the aqueous cleavage of the Ta-O bond of TaO(OH)2-OTaO(OH)2 (a cluster model of Ta2O5) by H3PO4 (1 further explicit water, etchant at 1 mol/L, a path on which the metal first binds the new group) was studied in ωB97M-V/SMD//B3LYP-D4 (remark: this method missed its lab check; the change with temperature is unreliable; the metal has fewer neighbors than in many solids, so may react far more easily than its film; the metal may hold too few waters; ωB97M-V's barriers on metals are below measured ones; forms with a further bridge, which can be much lower, were left out), where its maximum Gibbs energy rise from the reactants or any minimum to a later transition state at 80 °C equals 65.0 kJ mol⁻¹, its base-10 logarithm of the per-bond Eyring rate in s⁻¹ at 80 °C and an etchant concentration of 1 mol L⁻¹ equals 3.2, its maximum Gibbs energy rise from the reactants or any minimum to a later transition state at 160 °C equals 66.2 kJ mol⁻¹ and its base-10 logarithm of the per-bond Eyring rate in s⁻¹ at 160 °C and an etchant concentration of 1 mol L⁻¹ equals 5.0.
Within r²SCAN, H_i–V_O in HfO2 (hafnium(IV) oxide) (space group Pca21, no. 29) (charge -1, at a 4-fold site of O, C1 symmetry, local vibrational mode: the highest of 3) is found to have a proportion of the vibrational mode's kinetic energy localised on the hydrogen of the defect of 0.99.
Within PBEsol (partly with r²SCAN force constants) + T-matrix and Boltzmann transport, V_Sb in GaSb (gallium(III) antimonide) (defects of charge +1 at 1 × 10²⁰ cm⁻³, no scattering by free electrons or holes) (remark: the same calculation in r2SCAN missed its lab check on dopants that give free carriers; the defect's scattering is probably a little low; from a small supercell, whose images affect the defect strongly; the host's gap nearly or wholly closes in this functional; a lower structure may have been missed; this charge state may not be the stable one) is found to have a κ_lat(200 K) of 10.5 W/m·K, a κ_lat(400 K) of 6.72 W/m·K and a κ_lat(600 K) of 5.01 W/m·K.
Within binary-encounter-Bethe (BEB) theory on Hartree-Fock orbitals with an ωB97M-V threshold, gaseous Si(NH2)(NMe2)2 (name: amidobis(dimethylamido)silicon) (remark: this method missed its lab check) is found to have a peak electron-impact total ionization cross section (TICS) of 21.3 Å².
Within transition-state theory on HSE06-D3(BJ)//r²SCAN+rVV10, the reaction Si-H* + InCp → Si-In* + CpH (ligand exchange on a hydrogen-ended surface) on H-terminated Si(100)-(2×1) with one H per dimer atom (periodic cell with a 1.18 nm² cross section) (remark: not checked against measurements) is found to have a log10 of the reaction rate per free site (s⁻¹) from the gas phase at 1 Torr and 100 °C of -6.3, a log10 of the reaction rate per free site (s⁻¹) from the gas phase at 1 Torr and 200 °C of -4.5, a log10 of the reaction rate per free site (s⁻¹) from the gas phase at 1 Torr and 300 °C of -3.3, a log10 of the reaction rate per free site (s⁻¹) from the gas phase at 1 Torr and 400 °C of -2.4, a base-10 log of the elementary-step rate constant, in s⁻¹, from the adsorbed initial state at 100 °C of -0.6 and a base-10 log of the elementary-step rate constant, in s⁻¹, from the adsorbed initial state at 200 °C of 2.2.
Within harmonic transition-state theory on rev-vdW-DF2, the reaction IrO(Cp)* → Ir(Cp)* + O* on Ir(100) (remark: this method missed its lab check on barriers) is found to have a log10 of the reverse rate constant in s⁻¹ at 300 °C, per site at unit coverages of 4.4.
Ge on Y's site next to a vacancy of Y in cubic Y2O3 (space group Ia-3) (charge -1, spin 1/2, on the Y site with 6 O at a mean 2.28 Å and the Y site with 6 O at a mean 2.28 Å, about C1 symmetry, nucleus: Y with 6 O at 2.24 to 2.33 Å, 5.05 Å from the atom with the most spin) was studied in DD-PBE0 on HSE06 geometries (remark: this charge is never the stable one; the isotropic part lacks core polarization), where its isotropic hyperfine constant a of yttrium-89 equals -0.61 MHz and its Y-89 axial HFCC b (A∥ = a_iso + 2b) equals -0.27 MHz.
Al(acac)(CH3)2 → Al(CH3)2 + acac, all adsorbed on Ni(111) (acac: acetylacetonate) was studied in rev-vdW-DF2 (remark: this method missed its lab check; a pose with a barely broken bond is lower; DFT didn't follow the whole path), where its barrier height from the adsorbed reactant to the transition state equals 0.75 eV.
An O atom (bonded to 1 In, 2 Ga and 1 Zn; 3.31 Å from the defect) at an O vacancy (charge +2; the missing O was bonded to 2 In, 1 Ga and 1 Zn; nearest metals Zn at 2.2 Å, In at 2.3 Å, In at 2.3 Å, Ga at 2.9 Å and Ga at 3.2 Å) in amorphous oxide with a metal composition of In:Ga:Zn = 1:3:2 was studied in LAK on r²SCAN geometries (remark: such values missed their lab check; a learned potential made the glass), where its electric quadrupole coupling constant C_Q of the O-17 nucleus equals 2.32 MHz.
Within HSE06 ΔSCF, an O atom (bonded to 2 Si at 1.60 to 1.61 Å with an angle of 130°; 5.0 Å from the defect's centre; 1.5 Å into the amorphous SiO2 from the interface) at an O vacancy (charge 0; 5.1 Å into the amorphous SiO2 from the interface) in a stack of SiO2/Si3N4 interface (remark: atoms' shifts narrowly missed their lab check; one small model of the interface) is found to have an O 1s chemical shift from the average binding energy in the bulk-like region of the amorphous SiO2 in the absence of the defect of -0.15 eV.
Within HSE06 on r²SCAN+rVV10 geometries, Mg-doped m-Hf0.25Zr0.75O2 (P21/c), 6.25 cat% Mg, with 3.12% compensating O vacancies (zero external stress, random alloy modelled by one Zr23Hf7Mg2O62 SQS) (remark: not checked against measurements) is found to have an energy relative to the polar o-phase (Pca2_1) of -65.1 meV per formula unit.
Within LAK on r²SCAN geometries, an O atom (bonded to 2 Ga and 1 Zn; 2.96 Å from the defect) at interstitial H (charge -1; as a hydroxyl; nearest metals Ga at 2.4 Å, Ga at 2.4 Å, Ga at 2.7 Å, Zn at 2.8 Å and Ga at 3.1 Å) in amorphous ternary oxide containing gallium and zinc in a mole ratio of 2 to 1 (remark: such values missed their lab check; a learned potential made the glass; metals trap two of the electrons; includes a lasting rearrangement of the glass) is found to have an electric quadrupole coupling constant C_Q of the O-17 nucleus of 5.32 MHz.
the reactant complex of the gas-phase protolysis ScCp2Cl + N2H4 → Sc(NH2NH)CpCl + CpH (spin multiplicity 1) was studied in PBE0-D3(BJ)//ωB97X-D3(BJ) (remark: not checked against measurements), where its H_rel (298 K, separated reactants as zero) equals -102.2 kJ mol⁻¹.
The Zn_N defect in Nb2N (niobium subnitride) (space group P-31m, no. 162) (lowest-energy inequivalent site, rich limits bounded by the elemental phases or spontaneous vacancy formation, competing compounds not considered) was studied in RPBE on r²SCAN geometries (remark: not checked against measurements), where its heat of solution of bulk zinc at the Nb-rich limit equals 3.32 eV and its heat of solution of bulk zinc at the N-rich limit equals 5.76 eV.
zinc blende Al0.75Sc0.25N with As on 2.08% of the anion sites (zero external stress, random alloy modelled by one Al36Sc12N47As SQS) was studied in DFT-LDA (remark: the same calculation in HSE06 missed its lab check), where its theoretical bandgap (counting any defect levels) equals 2.09 eV.
a bilayer of GaSe-type GaInSe2 (Se-In-Ga-Se from the bottom) on ZrSe2 midway between AbC AccA and AbC BaaB stacking (registry given bottom first, anions in caps, strained to a shared lattice constant a) was studied in rev-vdW-DF2 (remark: not checked against measurements; sensitive to the choice of valence shells), where its energy relative to AbC AccA stacking equals 21.99 meV per unit cell and its vdW gap d_vdW (atomic plane to atomic plane) equals 3.179 Å.
Within DD-r²SCAN, the Na_Ga defect in GaAs (gallium monoarsenide) (spin state with total moment 1 μB for defect charge -1 and 0 μB for defect charge -2) (remark: from an extrapolated curve; such values missed their lab check) is found to have a lattice relaxation energy in charge state -1, starting from the relaxed structure of charge state -2 of 0.20 eV and a Huang-Rhys parameter for charge state -1, from the relaxed geometry of charge state -2 of 19.
An O atom (bonded to 3 Ga; 3.89 Å from the defect) at an O vacancy (charge +2; the missing O was bonded to 4 Ga; nearest metals Ga at 2.1 Å, Ga at 2.2 Å, Ga at 2.3 Å, Ga at 2.5 Å and Ga at 3.4 Å) in amorphous Ga2O3 (a-Ga2O3) was studied in r²SCAN (remark: such values missed their lab check; a learned potential made the glass), where its electric quadrupole coupling constant C_Q of the O-17 nucleus equals 4.48 MHz and its asymmetry parameter of the nuclear quadrupole interaction equals 0.49.
Within r²SCAN on r²SCAN+rVV10 geometries, a Cl atom (bonded to Al, and to Zr of the surface) of intact adsorbed AlCl3 on hydroxylated m-ZrO2(-111) at a bridging OH coverage of 4.5 nm⁻² (surface coverage 0.75 nm⁻²) (remark: a bond of the surface opens) is found to have a Cl Bader charge (ground state) of -0.78 e, a Bader atomic charge q(Cl) in the core-hole final state, hole charge counted of -0.02 e and an adsorbate's uptake of Bader electrons in response to core ionisation (overstates the charge transfer) of 0.18.
Within r²SCAN, Ta on Hf's site near the interface of monoclinic HfO2(001) on amorphous SiO2 (m-HfO2, 1.0 Å from interface 2, 7×O coordination) (remark: one site in one model; the same calculation in HSE06 missed its lab check) is found to have a trap energy above the monoclinic HfO2 valence band, +1/0 transition of 4.13 eV.
K_i–Al_Si in low quartz (silicon(IV) oxide) (charge +1, spin 1/2, about C1 symmetry, nucleus: O with 2 Si at 1.61 to 1.62 Å, 2.56 Å from the atom with the most spin) was studied in PBEsol on HSE06 geometries (remark: HSE06, which gave the structure, may spread the hole too far), where its isotropic hyperfine parameter a for ¹⁷O equals -9.01 MHz, its anisotropic ¹⁷O hyperfine coupling constant b (A∥ = a + 2b) equals -13.0 MHz, its ¹⁷O quadrupolar coupling constant C_Q equals -4.45 MHz and its local spin population from Voronoi analysis equals 0.079 electrons.
one Ga adatom on free-standing 1L 1H-MoS2 with one substitutional Re (Re_Mo) was studied in RPBE on r²SCAN+rVV10 geometries (remark: not checked against measurements), where its through-plane migration barrier across the sheet from the landing site equals 4.45 eV.
Within r²SCAN + one-dimensional multiphonon theory with HSE06 coupling, the Co_Mg defect in MgO (magnesium monoxide) (spin state with total moment 3 μB for defect charge 0 and 2 μB for defect charge -1) (remark: other routes probably dominate; such values missed their lab check badly, and real capture can be far faster) is found to have an electron capture cross-section σ_n at 300 K via direct multiphonon emission, defect charge q = 0 before capture of 6.5e-20 cm².
Within HSE06 on r²SCAN geometries, a Zn atom (bonded to 5 O; to 4 O without the defect; 3.68 Å from the defect) at an O vacancy (charge +2; the missing O was bonded to 1 In and 3 Zn; nearest metals Zn at 2.4 Å, Zn at 2.5 Å, Zn at 2.7 Å, Zn at 3.1 Å and In at 3.1 Å) in amorphous In-Zn oxide (In:Zn = 1:5) (remark: such values missed their lab check; a learned potential made the glass; includes a lasting rearrangement of the glass) is found to have a zinc-67 quadrupolar coupling C_Q of -29.4 MHz.